Simulation summary

Task: estimate the r2SCAN result for a Ga atom (bonded to 4 O; 3.69 Å from the defect) at an O vacancy holding one H (charge -1; as H on metal; the missing O was bonded to 2 In and 1 Ga; nearest metals In at 1.8 Å, In at 2.1 Å, Ga at 2.1 Å, In at 3.7 Å and Ga at 3.7 Å) in amorphous In-Ga-O with In:Ga = 1:1 (remark: not checked against measurements; a learned potential made the glass; metals trap two of the electrons, and in HSE06 such forms are almost never as stable as charge +1; without the cell's charged background, about 0.2 eV higher per unit of positive charge; with the core hole its sign may differ).
Answer: initial-state Ga 1s binding-energy shift (relative to its element's mean in the defect-free film) -0.13 eV and initial-state Ga 1s binding-energy shift (relative to the same atom without the defect) 0.11 eV

Q: What does r2SCAN give for Mg diffusion by exchange with a vacancy in copper dialuminide (space group I4/mcm) (replacing aluminum, with an aluminum-site vacancy as its partner)?
A: The Bader charge of Mg (in the lowest state) is 1.60 e, the magnetic moment of Mg (in the lowest state) is 0.0 μB, the relaxation volume (in the lowest state) is -2.1 Å³, the shortest Mg-Cu distance (in the lowest state) is 2.75 Å and the shortest Mg-Al distance (in the lowest state) is 2.94 Å.

Q: What does PBEsol on r2SCAN geometries give for Ta on Ti's site in Ti5Si3 (space group P63/mcm) (the lowest of the inequivalent sites) (remark: not checked against measurements)?
A: The solution energy (against bulk Ta and bulk Ti) is 0.30 eV.

Q: What does LDA give for perovskite-type SrTiO3 in which barium replaces 1 of the strontium atoms in 4 formula units ((111) film at -2% biaxial strain, space group Pm, pseudocubic axes a ≤ b ≤ c) (remark: not checked against measurements; functionals disagree on how polar it is; for one orientation of the dopants; the cell is polar, so this may be a frozen ferroelectric's response; omits the quantum motion that keeps real SrTiO3 non-polar; includes local shifts around the defects)?
A: The ionic polarization from formal charges is 3.3 μC/cm².

Task: estimate the r2SCAN result for an O atom (bonded to 4 In; 3.66 Å from the defect) at interstitial H (charge +1; as a hydroxyl; nearest metals Ga at 2.4 Å, In at 2.5 Å, Ga at 2.7 Å, Ga at 2.8 Å and In at 3.2 Å) in a-In–Ga–Zn–O with cation ratio In:Ga:Zn = 2:2:1 (remark: not checked against measurements; a learned potential made the glass; without the cell's charged background, about 0.2 eV higher per unit of positive charge; with the core hole its sign may differ).
Answer: initial-state O 1s binding-energy shift (relative to its element's mean in the defect-free film) -0.07 eV and initial-state O 1s binding-energy shift (relative to the same atom without the defect) 0.18 eV

Q: What does ωB97M-V/SMD//B3LYP-D4 with 12 explicit outer waters give for the aqueous-phase ligand substitution [Ba(H2O)9]²⁺ + C2H6O7P2²⁻ → [Ba(C2H6O7P2)(H2O)6] + 3 H2O (ligand, in any protonation state: 1-hydroxyethane-1,1-diphosphonate) (remark: this method missed its lab check; the method's mean absolute error on like measurements is 1.8 log units)?
A: The log10 of the binding constant at 25 °C is 0.7 and the standard Gibbs energy of reaction at 25 °C is -3.9 kJ/mol.

Task: estimate the rev-vdW-DF2//r2SCAN+rVV10 result for the reaction [C4H7O2]* + Mo(CO)6 → [C4H7O2]Mo(CO)5* + CO at a full inhibitor layer of butanoic acid (bound by nPrCOOH + OH* → C4H7O2* + H2O; 4.5 per nm²), less one molecule per cell, on amorphous Al2O3 with 7.2 OH per nm² (1.11 nm² cell) (remark: not checked against measurements; an unconfirmed saddle; one patch of a glass that a learned potential made; the reference layer relaxed to a lower form; the slab has a lower form).
Answer: transition-state energy (relative to the separated reactants) 0.99 eV and activation barrier (from the adsorbed state) 1.64 eV

Task: estimate the PBE0-D3(BJ)/SMD//B3LYP-D4 with no outer waters and a literature proton hydration energy result for the aqueous half-reaction [RuF4(H2O)2]⁻ + e⁻ ⇌ [RuF4(H2O)2]²⁻ (remark: the same calculation in ωB97M-V/SMD missed its lab check; the method's mean absolute error on like measurements is 0.38 V).
Answer: standard reduction potential vs SHE -1.54 V